Calculated properties

Crystal & Space group & System & Functional & Remark & Result \\
\hline
hexagonal Al$_6$Mg$_2$CaO$_{12}$ & P$\bar{6}$ & - & hybrid DFT (HSE06) & - & cell volume per atom 8.8 A^3/atom \\
trigonal ScBiTeO$_6$ & P$\bar{3}$1c & (0001) surface & DFT (r2SCAN) & may be polar & E$_{surf}$ 1.90 J m⁻² \\